crystal	theory	shortest interfacial C–Al bond, adsorbate C to surface Al [angstrom]	shortest interfacial C–Cu bond, adsorbate C to surface Cu [angstrom]	r(C–C) within the adsorbate [angstrom]	C–H bond distance in the adsorbate [angstrom]
CHC on θ-CuAl2(101), Al/Cu termination	rev-vdW-DF2	2.01	2.33	1.42	1.10